Simulation summary

- gas-phase abstraction ScCp2Cl + H → ScCp2 + HCl: ωB97X-D3(BJ) activation entropy ΔS‡ at 298 K and 1 bar for the doublet pathway from isolated reactants -86.3 J/(mol K), ZPVE term in the enthalpy barrier for the doublet channel with respect to infinitely separated reactants 12.2 kJ/mol
- Si, Cd_{Si} center, overall spin moment 1 μB when the defect charge is -1, 0 μB when it is -2: HISS (remark: such values missed their lab check) emission bandwidth at 0 K for electron capture by a center of charge -1 0.15 eV, photoluminescence linewidth at 0 K for recombination of a valence-band hole with the defect in charge state -2 0.14 eV
- HfF₄ (100) with one HfF₄ unit added, reaction Hf(CO)2* + 4 F* → HfF4(CO)2(g) at the added Hf atom (originally bonded to 6 F), cell area 1.52 nm²: HSE06-D3(BJ)//r2SCAN+rVV10 (remark: not checked against measurements) desorption energy (E_des) of the etch product 1.97 eV
- pristine (111) facet of Rh, ordered monolayer of the carboxylic acid C12H22O2 (R-COOH → RCOO* + ½ H2, R = undec-10-enyl), 4.6 × 10¹⁴ molecules/cm², 2 per cell: optB88-vdW on rev-vdW-DF2 geometries (remark: not checked against measurements; noisy by about 0.05 eV) work function Φ of the uncoated substrate 5.47 eV
- bixbyite Y₂O₃, Fe_{Y} center, charge -1, spin 2, on the Y site with 6 O at a mean 2.28 Å, about Ci symmetry, nucleus: O with 3 Y at 2.22 to 2.28 Å and 1 Fe at 2.30 Å, 2.3 Å from the atom with the most spin, mean of 4 alike: HSE06 ¹⁷O A_iso -6.61 MHz, electron–nuclear dipolar coupling constant T for ¹⁷O (A∥ = A_iso + 2T) -1.41 MHz, nuclear quadrupole coupling constant of ¹⁷O -1.83 MHz, η 0.06, Voronoi spin population of the atom 0.033 electrons, PAW-sphere s spin population of the atom 0.003 electrons
- amorphous SiO2 with 4.1 OH per nm², band of the torsion of OH bonded to Si (one mode per cell) at the reacting site after the step O-H* + SiH3(NiPr2) → O-SiH3* + HNiPr2, 1.5 nm² cell: PBEsol (remark: not checked against measurements; one small patch, and a learned potential made the glass; the product may have lower forms; less sure, as it couples to atoms that were held) infrared intensity per cell for polarization perpendicular to the surface 6.1 km/mol
- surface reaction PH₃_ads → PH₂_ads + H_ads on single-crystal Cu(111): harmonic transition-state theory on rev-vdW-DF2 (remark: this method missed its lab check on barriers) log10(k_f/s⁻¹) at 200 °C 6.9, log10(k_f/s⁻¹) at 300 °C 7.9, log10(k_f/s⁻¹) at 400 °C 8.5, 300 °C reverse rate constant per site at unit coverages, log10(k/s⁻¹) 7.1, log10 of the reaction probability per gas-surface collision at 300 °C -0.9
- conversion of WCl₅(g) + 5/6 B₂H₆(g) into W(s) + 5/3 BCl₃(g) + 5/2 H₂(g): ωB97M(2) with measured sublimation enthalpies (remark: the same calculation in ωB97M-V missed its lab check) enthalpy of reaction at 298 K -2.11 eV
- antipolar orthorhombic (Pbca) HfO₂ co-doped with 6.25 cat.% Y and 6.25 cat.% Ta, 0% biaxial strain relative to the polar phase's (001) plane, lowest-energy orientation for this phase, one Hf₂₈Y₂Ta₂O₆₄ SQS cell: r2SCAN (remark: not checked against measurements) shortest cell edge in the pseudocubic setting 5.021 Å, pseudocubic lattice parameter b_pc, with a_pc ≤ b_pc ≤ c_pc 5.042 Å, longest pseudocubic lattice constant 5.255 Å
- decomposition of chemisorbed or physisorbed HfNBr₃ to surface-bound HfNBr₂ and Br on Hf/N-terminated HfN(100): harmonic transition-state theory on RPBE//rev-vdW-DF2 log10(k_f/s⁻¹) at 200 °C 8.3, log10(k_f/s⁻¹) at 300 °C 9.0, log10(k_f/s⁻¹) at 400 °C 9.6, 300 °C reverse rate constant per site at unit coverages, log10(k/s⁻¹) 9.0
- parallel-stacked bilayer GaS in the AbbA BccB configuration, vertical pressure P_z = 1 GPa, site labels in bottom-up order, uppercase anions: HSE06 on r2SCAN+rVV10 geometries (remark: not checked against measurements) computed energy band gap 2.8 eV
- splitting of Al(CH₃)₃* into Al(CH₃)₂* and CH₃* on the aluminum-terminated (110) face of Al₃Ti already carrying 6.4 adsorbed iodine atoms per square nanometer, A = 1.4 nm²: optB88-vdW//rev-vdW-DF2 (remark: the same calculation in rev-vdW-DF2 missed its lab check on clean surfaces' barriers; the layer has a lower arrangement that the search missed; the layer rearranges into a higher form than its reference, and a lower one may exist) forward barrier E_a,fwd, referenced to the adsorbed reactant 1.03 eV, saddle-point energy with respect to the gaseous reactant 0.40 eV
- thermal ALD of Co on Co(0001) from Co(Me-amd)2, then CH3CH(CH3)OH, doses: 10 Pa for 2 s then 100 Pa for 10 s, with 5 s purges, Me-amd: N,N'-dimethylacetamidinate: a mean-field microkinetic model on rev-vdW-DF2 (worse than guessing on published processes) (remark: this model missed its lab check; may miss an oxide, with no Hubbard U; the model has no sink for the precursor's carbon, so any that stays limits growth; saturation is unsure, as dense layers rebuild the surface; no growth of Co, with solid C favoured; that may be false, as this functional puts deposition too far uphill) net growth per cycle of cobalt at a deposition temperature of 100 °C 0.00 atoms/nm², net growth per cycle of cobalt at a deposition temperature of 200 °C 0.0076 atoms/nm², net growth per cycle of cobalt at a deposition temperature of 300 °C 0.00 atoms/nm², net growth per cycle of cobalt at a deposition temperature of 400 °C 0.00 atoms/nm²
- HCO adsorbed on the (211) face of iridium with an existing adlayer of 1.6 acac/nm², 1.82 nm² cell, acac: acetylacetonate: rev-vdW-DF2 (remark: the layer has a lower arrangement that the search missed; the search may have missed a lower arrangement of the layer) sum of net atomic Bader charges over the adsorbate -0.35 e, Δφ on adsorption -0.02 eV, ω_max of the adsorbate (harmonic) 2871 1/cm
- the gas-phase abstraction Sc(Me-amd)3 + CH3 → Sc(CH3NC(CH3)NCH2)(Me-amd)2 + CH4, Me-amd: N,N'-dimethylacetamidinate: transition-state theory with Eckart tunneling on ωB97M-V//ωB97X-D3(BJ) (remark: not checked against measurements) base-10 logarithm of the limiting high-pressure rate constant k_∞ in cm³ molecule⁻¹ s⁻¹ at 100 °C -16.8, base-10 logarithm of the limiting high-pressure rate constant k_∞ in cm³ molecule⁻¹ s⁻¹ at 200 °C -16.1, base-10 logarithm of the limiting high-pressure rate constant k_∞ in cm³ molecule⁻¹ s⁻¹ at 300 °C -15.6, base-10 logarithm of the limiting high-pressure rate constant k_∞ in cm³ molecule⁻¹ s⁻¹ at 400 °C -15.2
- wurtzite Al₀.₇₅Sc₀.₂₅N with 8.33% Si on the cation sublattice and 8.33% C on the anion sublattice, zero pressure, one Al₃₂Sc₁₂Si₄C₄N₄₄ SQS: HSE06 on r2SCAN+rVV10 geometries (remark: this method missed its lab check) computed energy band gap (counting any defect levels) 3.6 eV
- Ta(CH₃O)(NH₂)* isomerization to Ta(CH₃OH)(NH)* on ε-TaN(10-11) (N termination): RPBE//rev-vdW-DF2 forward barrier E_a,fwd, referenced to the adsorbed reactant 1.88 eV
- ScF3(100) at its fivefold site, reaction Sc(tfac)* + 2 F* → Sc vacancy + ScF2(tfac)(g) (tfac = trifluoroacetylacetonate) at a top Sc atom (originally bonded to 5 F), 1.62 nm² cell: RPBE//r2SCAN+rVV10 (remark: not checked against measurements; includes a rearrangement of the surface; the vacancy's form may be peculiar to r2SCAN+rVV10) desorption energy (E_des) of the etch product 3.90 eV
- antipolar o-HfO₂ (Pbca) with Ti substituted at 6.25% of the cation sites, +2% biaxial strain relative to the polar phase's (001) plane, lowest-energy orientation for this phase, one Hf₃₀Ti₂O₆₄ SQS cell: r2SCAN+rVV10 volume per cation 33.25 Å3, average in-plane stress (positive = tensile, negative = compressive) 8.0 GPa
- 4H-SiC (P6₃mc), N_{C}–V_{C} center, hk configuration on the C sublattice, M = 0 μB (q = +3) and 1 μB (q = +2), metastable geometry in the +2 charge state: HSE06 (remark: the pair isn't bound at some charges) ΔQ (+3/+2) 1.74 amu^½ Å, largest single-atom relaxation between charge states +3 and +2 0.21 Å
- LiF(100), ligand transfer F* + SiH2Cl2 → Cl* + SiH2FCl, which hands Cl to a top Li atom (originally bonded to 5 F), cell area 1.18 nm²: r2SCAN+rVV10 length of the Cl–Li bond formed in the reaction, in the product geometry 2.37 Å
- clean (10-10) surface of AlN, surface N atom (bonded to 3 Al, and to Ru of the adsorbate; level with the adsorbate-free surface's top heavy atom; one of 2 alike) beside adsorbed RuCp2 (with a ligand detached from its metal), 1.08 nm⁻² coverage: r2SCAN+rVV10 (remark: partly dissociated, with a bond stretched by over 18%) d_min(N–Al) 1.81 Å, N-Al bond length (max) 1.88 Å, N(surface)-Ru(adsorbate) bond distance 2.30 Å
- clean rutile TiO₂(110) slab, ordered monolayer of the thiol C12H23F3S (R-SH → RS* + H*, R = 12,12,12-trifluorododecyl, H* on a surface anion), 2.61 × 10¹⁴ molecules/cm², 1 per cell: r2SCAN+rVV10 on rev-vdW-DF2 geometries (remark: this kind of calculation missed its lab check; sensitive to the slab's thickness; such changes were mostly too negative) work function shift ΔΦ on coating (vacuum-level step, excluding band bending) -0.28 eV
- diamond (C), Cᵢ–Hᵢ center, overall spin moment 0 μB when the defect charge is +1, 1 μB when it is 0: HSE06 (remark: such values missed their lab check) emission bandwidth at 0 K for electron capture by a center of charge +1 0.24 eV, photoluminescence linewidth at 0 K for recombination of a valence-band hole with the defect in charge state 0 0.23 eV
- shorted capacitor of monoclinic (P21/c) ZrO2 (001) between RuAl(110) electrodes, 8 cation planes thick, clamped to the polar phase's lattice, twofold axis a along the polar phase's long axis, CsCl-type RuAl strained to fit the film, abrupt single-domain model: TASK on r2SCAN+rVV10 geometries (remark: not checked against measurements) magnitude of E_⊥ in the film 0.4 MV/cm
- amorphous In-Ga-Zn oxide (In:Ga:Zn = 1:3:2), Ga atom (neighbours O at 1.82, 1.86 and 1.93 Å; H at 1.55 Å; nearest metal Ga at 3.20 Å; 1.55 Å from the defect) at an O vacancy with one H 3.9 Å away (charge -1; as H on metal; the missing O was bonded to 2 Ga and 1 Zn; the metals nearest to the vacant site are Zn at 1.2 Å, Ga at 1.8 Å, Ga at 2.2 Å, Zn at 3.1 Å and Zn at 3.6 Å): HSE06 ΔSCF on r2SCAN geometries (remark: not checked against measurements; a learned potential made the glass; metals trap two of the electrons, and in HSE06 such forms are almost never as stable as charge +1; includes a lasting rearrangement of the glass; without the cell's charged background, about 0.2 eV higher per unit of positive charge) Ga 2p core-level shift (CLS) from the mean Ga binding energy in the pristine film -0.43 eV
- the aqueous reaction H15FSi10 (SMILES F[SiH]1[SiH]2[SiH2][SiH]3[SiH2][SiH]([SiH2]2)[SiH2][SiH]1[SiH2]3) + S(O)2(OH)(OOH) → H15FOSi10 (SMILES F[SiH]1O[SiH]2[SiH2][SiH]3[SiH2][SiH]([SiH2]2)[SiH2][SiH]1[SiH2]3) + H2SO4, undissociated molecules at 1 mol/L in pure water, no explicit solvent: LC-ωPBE-D3(BJ)/SMD//B3LYP-D4 (remark: checked against only a few measurements) reaction free energy at 25 °C -514.5 kJ/mol
- tetragonal (P42/nmc) Hf₀.₇₅Zr₀.₂₅O₂:Mg with Mg at a cation-site fraction of 6.25% and compensating V_O at an O-site fraction of 3.12%, zero pressure, one Hf₂₃Zr₇Mg₂O₆₂ SQS: LDA (remark: the same calculation in r2SCAN+rVV10 missed its lab check; the tetragonal cell is distorted, and is tetragonal only on average) E − E_Pca2_1 -4.5 meV per formula unit
- monoclinic ZrO₂ (P2₁/c), Zrᵢ center, overall spin moment 0 μB when the defect charge is 0, 1 μB when it is -1, metastable arrangement when it is 0: r2SCAN (remark: the host also self-traps holes; such energies were too low in their lab check) vertical emission energy for recombination of a valence band hole with the defect in charge state -1 3.46 eV
- amorphous In-Ga-Zn oxide (In:Ga:Zn = 3:1:1), In atom (with a share of the trapped electrons; neighbours O at 2.09, 2.10 and 2.11 Å; nearest metal In at 2.74 Å; 1.82 Å from the defect) at an O vacancy (charge 0; the missing O was bonded to 3 In and 1 Zn; nearest metals In at 1.8 Å, In at 2.1 Å, Zn at 2.4 Å, In at 2.4 Å and Ga at 2.9 Å): HSE06 on r2SCAN geometries (remark: such values missed their lab check, which had only other elements; a learned potential made the glass) QCC C_Q for In-115 -217 MHz, quadrupole asymmetry parameter η 0.56
- N_O with added H near the a-Al₂O₃/a-InGaZnO₄ interface, a-InGaZnO₄ side of interface 1, d = 0.2 Å: HISS (remark: one site in one model; the glass itself may hold the carrier; the passivant doesn't stay bonded at the defect; includes a wider rearrangement of the stack; its depth differs with its charge; the same calculation in HSE06 missed its lab check) ε(+5/0) − E_VBM, a-InGaZnO₄ 2.59 eV
- bare Mo(110), band of the symmetric Si-C stretch of CH3 bonded to Mo and Si (one mode per cell) at the reacting site after the step SiHMe3 → SiMe3* + H*, 1.1 nm² cell: rev-vdW-DF2 (remark: not checked against measurements; the product may have lower forms) infrared intensity per cell for polarization perpendicular to the surface 2.5 km/mol